Relaxed structures from a DFT study of As on Al's site at the Al core of the 30° Shockley partial in AlAs (F-43m)

They can include metastable forms and reference structures, such as a clean host or a free molecule. Learned potentials proposed many of the starting structures, and made any amorphous part.

The defect in the dipole's cell (Al287As289, charge +1, net moment 1 μB), relaxed in r2SCAN:
576
Lattice="21.4726 -19.6914 0.9582 20.3661 19.6914 -0.876 0 0 16.0645" pbc="T T T"
As 12.513 9.422 -0.378
Al 14.851 10.229 -0.257
Al 28.766 10.235 -0.313
As 17.215 6.142 -0.206
As 24.18 6.133 -0.173
Al 19.538 6.953 -0.173
Al 26.487 6.952 -0.229
As 19.513 9.41 -0.189
As 26.462 9.406 -0.234
Al 21.832 10.225 -0.183
As 14.879 12.693 -0.235
As 21.836 12.683 -0.15
Al 17.214 13.506 -0.16
Al 24.149 13.5 -0.179
As 21.938 2.855 -0.091
Al 17.283 3.687 -0.138
Al 24.244 3.679 -0.117
As 17.281 15.967 -0.076
As 24.173 15.959 -0.105
Al 15.237 0.416 0.038
Al 22.062 0.4 0.031
Al 19.615 16.805 -0.049
As 12.994 -0.462 0.125
Al 26.909 -2.866 0.221
Al 13.016 -2.925 0.279
As 29.347 -6.941 0.383
As 31.707 -3.572 0.375
Al 10.745 -6.311 0.464
Al 31.675 -6.072 0.476
As 10.78 -3.9 0.469
As 8.402 -7.016 0.592
Al 6.105 -2.9 0.708
Al 34.088 -2.841 0.795
As 6.154 -0.427 0.848
Al 3.916 0.446 0.953
As 41.295 -0.423 1.056
Al 39 0.411 1.112
As 34.387 -0.418 1.163
As 4.239 2.889 1.202
Al 6.599 3.689 1.269
As 6.655 6.151 1.371
Al 34.574 3.699 1.472
As 34.568 6.157 1.511
Al 9.001 6.938 1.553
Al 11.347 10.266 1.607
As 11.44 2.82 1.663
As 32.192 3.045 1.713
As 13.706 6.141 1.707
Al 29.943 7.01 1.66
As 29.937 9.452 1.676
As 9.6 -0.616 1.754
Al 13.762 3.681 1.783
Al 27.691 3.7 1.837
As 20.703 6.133 1.843
As 27.652 6.153 1.776
Al 16.038 6.955 1.789
Al 23.018 6.95 1.835
As 16.023 9.415 1.764
As 22.991 9.406 1.822
Al 18.351 10.228 1.818
Al 25.304 10.221 1.782
As 25.299 12.676 1.812
As 18.453 2.86 1.892
As 25.403 2.86 1.899
Al 20.769 3.678 1.905
As 18.368 12.688 1.85
Al 20.691 13.509 1.869
Al 23.064 16.804 1.931
As 23.248 -0.424 2.041
As 30.006 -0.378 2.006
Al 25.547 0.408 2.01
As 20.745 15.969 1.952
As 16.303 -0.417 2.101
Al 11.788 0.405 2.052
Al 18.605 0.408 2.055
As 18.769 -16.818 2.197
Al 21.085 -15.984 2.161
As 21.148 -13.524 2.242
Al 21.137 -6.153 2.25
As 21.078 -3.695 2.181
Al 16.438 -2.874 2.209
Al 23.394 -2.878 2.185
Al 16.521 -12.709 2.303
Al 23.472 -12.703 2.252
As 16.525 -10.252 2.33
As 23.497 -10.24 2.281
Al 18.841 -9.43 2.283
Al 25.825 -9.423 2.325
As 18.82 -6.971 2.267
As 25.822 -6.957 2.298
Al 14.181 -6.169 2.349
As 14.14 -3.71 2.307
As 28.115 -3.657 2.275
Al 30.454 -2.833 2.329
Al 28.152 -6.133 2.366
Al 9.566 -3.017 2.395
As 32.165 0.681 2.391
As 30.496 -10.274 2.468
Al 11.894 -9.455 2.462
As 11.881 -7.008 2.495
As 32.842 -6.943 2.511
Al 7.241 -6.207 2.611
Al 35.189 -6.166 2.723
As 7.256 -3.756 2.666
Al 7.505 0.416 2.734
As 35.247 -3.703 2.806
Al 37.603 -2.895 2.898
As 2.85 -0.423 2.97
Al 0.561 0.421 3.026
As 37.851 -0.441 3.105
Al 35.569 0.377 3.189
As 7.821 2.827 3.262
As 35.687 2.849 3.448
Al 33.434 6.992 3.539
Al 10.189 3.593 3.605
As 10.182 6.078 3.59
As 12.513 9.419 3.639
Al 31.071 3.866 3.74
As 31.093 6.283 3.674
Al 12.511 6.941 3.693
Al 28.776 10.246 3.7
As 14.942 2.857 3.831
As 17.21 6.133 3.812
As 24.184 6.138 3.842
Al 19.535 6.949 3.845
Al 26.49 6.967 3.79
As 19.515 9.408 3.828
As 26.468 9.42 3.782
Al 14.849 10.232 3.761
Al 21.836 10.227 3.834
As 14.873 12.698 3.785
Al 24.165 13.51 3.837
As 21.938 2.857 3.923
As 28.836 2.89 3.853
Al 17.273 3.675 3.883
Al 24.24 3.683 3.903
As 21.849 12.688 3.865
Al 17.208 13.507 3.861
As 24.222 15.974 3.909
Al 22.086 0.403 4.039
Al 28.901 0.432 4.043
As 17.265 15.968 3.951
Al 19.597 16.801 3.971
As 19.79 -0.422 4.056
As 26.639 -0.425 4.069
Al 15.082 0.409 4.076
As 22.228 -16.809 4.165
Al 17.624 -15.99 4.221
Al 24.558 -15.98 4.176
As 17.607 -3.699 4.213
As 24.574 -3.697 4.216
Al 19.912 -2.876 4.181
As 12.746 -0.43 4.189
As 17.671 -13.529 4.296
As 24.629 -13.52 4.263
Al 19.988 -12.704 4.257
Al 26.962 -12.706 4.328
As 20.002 -10.244 4.288
As 26.997 -10.239 4.346
Al 15.376 -9.432 4.349
Al 22.324 -9.427 4.285
As 15.354 -6.979 4.34
As 22.307 -6.968 4.266
Al 17.662 -6.155 4.277
Al 24.631 -6.155 4.292
Al 12.958 -2.884 4.3
Al 26.892 -2.871 4.257
As 13.07 -10.259 4.438
As 29.345 -6.943 4.399
As 31.709 -3.594 4.395
Al 29.331 -9.423 4.451
Al 10.69 -6.15 4.487
Al 31.677 -6.092 4.488
As 10.647 -3.66 4.499
As 8.395 -6.994 4.607
Al 6.178 -2.899 4.72
Al 34.084 -2.86 4.811
As 6.443 -0.433 4.814
Al 4.103 0.414 4.939
Al 32.224 0.702 4.991
As 41.226 -0.426 5.088
As 34.366 -0.422 5.188
Al 38.936 0.414 5.158
As 4.271 2.872 5.209
Al 6.618 3.679 5.268
As 6.665 6.143 5.375
Al 34.586 3.765 5.471
As 34.594 6.206 5.529
Al 9.005 6.937 5.562
Al 11.348 10.266 5.623
As 11.397 2.789 5.704
As 32.278 3.028 5.661
As 13.694 6.122 5.728
Al 29.935 7.031 5.706
As 29.933 9.469 5.702
Al 13.739 3.656 5.809
As 27.645 6.165 5.796
Al 16.029 6.944 5.805
As 16.02 9.407 5.777
As 22.991 9.404 5.839
Al 18.349 10.223 5.832
Al 25.303 10.217 5.802
As 25.295 12.67 5.834
As 18.459 2.86 5.907
As 25.388 2.863 5.921
Al 20.773 3.677 5.923
Al 27.673 3.713 5.851
As 20.706 6.133 5.86
Al 23.02 6.949 5.852
As 18.37 12.684 5.862
Al 20.693 13.507 5.88
Al 23.071 16.809 5.932
As 30.24 -0.369 5.972
Al 18.62 0.407 6.04
As 20.752 15.968 5.957
As 16.324 -0.423 6.054
As 23.211 -0.427 6.078
Al 25.496 0.409 6.064
As 18.753 -16.816 6.22
Al 21.073 -15.983 6.182
As 21.074 -3.695 6.204
Al 16.439 -2.878 6.209
Al 23.388 -2.88 6.207
As 21.141 -13.523 6.259
Al 16.538 -12.685 6.32
Al 23.464 -12.698 6.269
As 23.492 -10.238 6.296
Al 18.848 -9.421 6.303
Al 25.822 -9.424 6.343
As 18.821 -6.965 6.289
As 25.82 -6.96 6.314
Al 14.187 -6.173 6.348
Al 21.137 -6.152 6.27
As 14.142 -3.716 6.284
As 28.118 -3.667 6.291
Al 30.447 -2.816 6.332
Al 11.659 0.39 6.272
As 16.533 -10.232 6.351
Al 11.895 -9.457 6.447
As 11.884 -7.011 6.441
Al 28.149 -6.136 6.385
As 30.498 -10.275 6.48
As 32.839 -6.943 6.531
Al 7.237 -6.218 6.641
Al 9.539 -3.013 6.632
Al 35.182 -6.155 6.743
As 7.235 -3.772 6.72
As 35.228 -3.687 6.841
Al 37.585 -2.88 6.923
As 2.879 -0.415 6.914
Al 0.582 0.42 6.993
Al 7.373 0.441 6.957
As 37.742 -0.417 7.142
As 9.544 -0.607 7.256
Al 35.441 0.444 7.264
As 7.783 2.861 7.3
As 35.662 2.895 7.467
Al 10.167 3.612 7.634
As 10.174 6.091 7.608
Al 33.427 7.008 7.557
Al 31.104 3.767 7.694
As 31.11 6.213 7.674
Al 12.508 6.945 7.709
As 12.513 9.421 7.655
Al 28.766 10.24 7.726
As 14.964 2.859 7.845
As 28.84 2.892 7.842
As 17.216 6.141 7.827
Al 26.486 6.958 7.816
As 19.514 9.409 7.844
As 26.462 9.41 7.803
Al 14.851 10.231 7.773
As 14.878 12.697 7.793
Al 29.007 0.448 7.947
As 21.935 2.855 7.947
Al 17.283 3.687 7.895
Al 24.24 3.681 7.929
As 24.179 6.136 7.864
Al 19.539 6.952 7.861
Al 21.834 10.224 7.851
As 21.838 12.682 7.883
Al 17.213 13.51 7.87
Al 24.151 13.499 7.854
As 24.176 15.958 7.927
As 26.717 -0.412 8.045
As 17.28 15.971 7.954
Al 19.614 16.807 7.98
As 19.751 -0.418 8.084
Al 15.239 0.417 8.072
Al 22.055 0.4 8.073
As 22.234 -16.811 8.172
Al 17.613 -15.985 8.245
Al 24.566 -15.983 8.179
As 17.589 -3.691 8.232
As 24.581 -3.692 8.23
Al 19.899 -2.873 8.199
As 12.996 -0.461 8.158
As 17.672 -13.524 8.315
As 24.631 -13.523 8.27
Al 19.988 -12.702 8.277
Al 26.967 -12.717 8.337
As 20.006 -10.243 8.305
Al 22.326 -9.425 8.303
As 22.311 -6.966 8.283
Al 24.634 -6.151 8.308
Al 17.652 -6.149 8.295
Al 13.017 -2.925 8.312
Al 26.901 -2.864 8.265
As 26.997 -10.249 8.36
Al 15.366 -9.424 8.368
As 15.339 -6.968 8.36
As 29.341 -6.952 8.416
As 31.692 -3.598 8.407
As 13.05 -10.232 8.457
Al 29.33 -9.43 8.466
Al 10.746 -6.31 8.496
Al 31.67 -6.087 8.506
As 10.781 -3.899 8.501
As 8.403 -7.012 8.627
Al 6.107 -2.901 8.741
Al 34.051 -2.82 8.846
As 6.157 -0.428 8.879
Al 3.921 0.446 8.982
As 41.273 -0.42 9.079
Al 38.97 0.411 9.134
As 34.206 -0.373 9.228
As 4.241 2.889 9.234
Al 6.6 3.689 9.301
As 6.655 6.15 9.403
Al 34.546 3.755 9.506
As 34.587 6.2 9.543
Al 9.001 6.937 9.585
Al 11.347 10.266 9.64
As 11.44 2.82 9.696
As 32.239 3.018 9.676
As 13.705 6.141 9.741
Al 29.952 7.008 9.7
As 29.94 9.451 9.712
As 9.601 -0.616 9.786
Al 13.762 3.682 9.816
As 27.659 6.147 9.811
Al 16.037 6.955 9.82
As 16.022 9.415 9.793
Al 18.35 10.229 9.848
Al 25.304 10.223 9.819
As 25.3 12.678 9.847
As 18.453 2.861 9.927
As 25.414 2.86 9.935
Al 20.768 3.678 9.942
Al 27.713 3.689 9.877
As 20.703 6.134 9.878
Al 23.019 6.951 9.872
As 22.991 9.407 9.857
As 18.368 12.689 9.879
Al 20.69 13.51 9.899
As 30.08 -0.429 9.962
As 20.746 15.97 9.98
Al 23.065 16.805 9.961
As 16.304 -0.416 10.136
As 23.253 -0.422 10.078
Al 11.789 0.405 10.085
Al 18.605 0.409 10.092
Al 25.555 0.405 10.051
As 18.761 -16.818 10.228
Al 21.078 -15.985 10.192
As 21.079 -3.692 10.214
Al 16.439 -2.873 10.243
Al 23.394 -2.876 10.22
As 21.144 -13.526 10.274
Al 16.531 -12.687 10.336
Al 23.468 -12.707 10.284
As 23.491 -10.246 10.313
Al 18.847 -9.42 10.316
As 18.823 -6.964 10.3
As 25.811 -6.971 10.329
Al 21.139 -6.149 10.283
As 14.141 -3.708 10.34
As 28.097 -3.691 10.308
Al 30.418 -2.835 10.343
Al 32.216 0.663 10.33
As 16.532 -10.234 10.362
Al 25.819 -9.432 10.357
Al 14.182 -6.167 10.382
Al 28.138 -6.151 10.4
Al 9.568 -3.018 10.428
As 30.496 -10.276 10.5
Al 11.895 -9.452 10.498
As 11.882 -7.005 10.528
As 32.841 -6.944 10.544
Al 7.242 -6.207 10.648
Al 35.187 -6.162 10.75
As 7.257 -3.756 10.7
As 35.247 -3.7 10.829
Al 7.505 0.416 10.766
Al 37.602 -2.887 10.928
As 2.851 -0.422 10.994
Al 0.563 0.422 11.043
As 37.826 -0.431 11.124
Al 35.528 0.374 11.214
As 7.821 2.827 11.295
As 35.669 2.855 11.467
Al 10.189 3.594 11.637
As 10.181 6.078 11.623
Al 33.434 6.997 11.572
Al 31.142 3.822 11.718
As 31.105 6.253 11.703
Al 12.51 6.943 11.726
As 12.512 9.421 11.673
Al 28.781 10.238 11.739
As 17.209 6.134 11.844
Al 26.498 6.963 11.821
As 26.471 9.417 11.816
Al 14.849 10.231 11.79
As 14.874 12.695 11.81
As 14.941 2.857 11.864
As 28.887 2.86 11.867
Al 17.271 3.676 11.916
Al 24.248 3.68 11.934
As 24.189 6.137 11.876
Al 19.534 6.951 11.878
As 19.514 9.41 11.859
Al 21.834 10.229 11.867
As 21.847 12.69 11.897
Al 17.207 13.508 11.889
Al 24.164 13.512 11.87
As 24.22 15.976 11.941
Al 28.992 0.385 12.009
As 21.944 2.857 11.957
As 17.268 15.968 11.976
Al 19.599 16.803 11.998
As 19.797 -0.42 12.092
As 26.692 -0.422 12.09
Al 15.081 0.409 12.11
Al 22.095 0.404 12.077
As 22.226 -16.809 12.193
Al 24.557 -15.98 12.206
As 17.608 -3.697 12.247
As 24.575 -3.697 12.248
Al 19.914 -2.875 12.214
As 12.746 -0.43 12.223
Al 17.606 -15.991 12.251
As 17.671 -13.528 12.327
As 24.629 -13.521 12.295
Al 19.987 -12.704 12.29
As 20.002 -10.244 12.321
Al 22.323 -9.426 12.318
As 22.307 -6.967 12.299
Al 17.664 -6.153 12.31
Al 24.631 -6.155 12.324
Al 12.958 -2.885 12.333
Al 26.895 -2.871 12.282
Al 26.962 -12.706 12.36
As 26.997 -10.241 12.378
Al 15.378 -9.428 12.383
As 15.356 -6.976 12.374
As 29.347 -6.946 12.43
As 31.71 -3.586 12.414
As 13.071 -10.255 12.473
Al 29.332 -9.424 12.483
Al 10.691 -6.152 12.522
Al 31.676 -6.078 12.518
As 10.647 -3.661 12.533
As 8.397 -7 12.643
Al 6.177 -2.898 12.752
Al 34.095 -2.859 12.842
As 6.44 -0.432 12.845
Al 32.3 0.655 12.919
Al 4.099 0.415 12.968
As 41.242 -0.425 13.105
Al 38.958 0.417 13.158
As 4.269 2.873 13.24
As 34.442 -0.451 13.256
Al 6.617 3.679 13.3
As 6.665 6.144 13.408
Al 34.578 3.755 13.501
As 34.597 6.2 13.559
Al 9.005 6.939 13.595
As 11.396 2.79 13.737
As 32.292 2.983 13.692
Al 29.953 7 13.732
As 29.94 9.445 13.738
Al 11.346 10.272 13.656
Al 13.738 3.656 13.842
Al 27.7 3.695 13.846
As 13.693 6.122 13.76
As 27.656 6.15 13.823
Al 16.028 6.946 13.837
As 16.018 9.408 13.809
Al 25.303 10.217 13.832
As 18.459 2.861 13.938
As 25.407 2.858 13.947
As 20.705 6.134 13.891
Al 23.02 6.949 13.881
As 22.99 9.405 13.87
Al 18.348 10.224 13.864
As 18.368 12.685 13.893
As 25.294 12.671 13.866
Al 20.691 13.509 13.912
As 30.292 -0.362 14.007
Al 20.773 3.678 13.953
As 20.749 15.971 13.988
Al 23.068 16.81 13.964
As 16.324 -0.423 14.087
As 23.24 -0.424 14.11
Al 18.62 0.408 14.071
Al 25.537 0.403 14.079
As 18.753 -16.814 14.243
Al 21.071 -15.981 14.21
As 21.078 -3.693 14.237
Al 16.438 -2.879 14.242
Al 23.393 -2.878 14.238
As 21.142 -13.522 14.291
Al 23.465 -12.697 14.301
As 23.494 -10.237 14.329
Al 18.848 -9.42 14.335
As 18.823 -6.964 14.322
As 25.822 -6.959 14.345
Al 21.139 -6.15 14.302
As 14.141 -3.718 14.317
As 28.127 -3.667 14.317
Al 11.656 0.39 14.304
Al 16.538 -12.686 14.351
As 16.535 -10.233 14.384
Al 25.823 -9.422 14.375
Al 14.186 -6.175 14.382
Al 28.152 -6.134 14.413
Al 30.454 -2.797 14.352
As 30.498 -10.273 14.514
Al 11.895 -9.462 14.482
As 11.884 -7.015 14.476
As 32.838 -6.936 14.563
Al 7.236 -6.219 14.672
Al 9.538 -3.013 14.665
Al 35.188 -6.168 14.773
As 7.233 -3.772 14.753
As 35.246 -3.709 14.86
As 2.879 -0.414 14.945
Al 37.596 -2.884 14.952
Al 0.583 0.422 15.022
Al 7.37 0.441 14.989
As 37.838 -0.429 15.165
As 9.541 -0.607 15.288
Al 35.554 0.417 15.259
As 7.782 2.861 15.332
As 35.678 2.876 15.486
As 10.173 6.091 15.641
Al 33.431 6.993 15.584
Al 10.166 3.612 15.667
Al 31.102 3.726 15.684
As 31.121 6.18 15.723
Al 12.507 6.945 15.742
Al 29.031 0.465 15.931
As 14.964 2.859 15.876
As 28.832 2.898 15.874
As 19.755 -0.418 16.112
As 26.746 -0.413 16.088
As 22.234 -16.809 16.201
Al 24.566 -15.981 16.211
Al 19.899 -2.874 16.23
Al 17.62 -15.986 16.275
As 17.674 -13.526 16.346
As 24.633 -13.521 16.302
Al 19.99 -12.702 16.31
As 20.007 -10.243 16.338
Al 22.327 -9.424 16.336
As 22.314 -6.964 16.315
Al 17.651 -6.152 16.328
Al 24.638 -6.149 16.339
As 17.589 -3.693 16.264
As 24.587 -3.689 16.263
Al 26.968 -12.714 16.37
As 27 -10.244 16.392
Al 15.364 -9.43 16.4
As 15.338 -6.973 16.393
As 13.049 -10.244 16.492
Al 29.333 -9.423 16.499
